Simulation summary

At the DFT-r2SCAN level, a freestanding sheet of NbWS₂TeSe (remark: doubtful: it includes the strain energy of another functional's geometry) shows an energy of mixing from NbWS2Se2 and NbWS2Te2 as such sheets of -0.432 meV/atom.